Calculated properties

compound & functional & remark & E$_{th}$ (thermochemical, 0 K) [eV] \\
\hline
the gas-phase dissociative electron attachment e⁻ + Ge(NHMe)(NEtMe) → Ge(NEtMe)⁻ + NHMe & r²SCAN-D4//ωB97X-D3(BJ) & not checked against measurements; a ground state's spin is unsure & 2.62 \\
gas-phase dissociative electron attachment e⁻ + Ni(OMe)2 → Ni(OMe)⁻ + OCH3 & ωB97M-V//ωB97X-D3(BJ) & not checked against measurements; a ground state's spin is unsure; an electronic state is unsure & 2.43 \\